{"formula": "Tm3FeSi3", "sg": "C2/m, no. 12", "xc": "DFT (r2SCAN)", "bulk modulus [GPa]": 100}
{"formula": "MnTe2", "sg": "Pnnm", "xc": "DFT (r2SCAN)", "bulk modulus [GPa]": 39, "experimental value": "bulk modulus = 36 GPa (marcasite)"}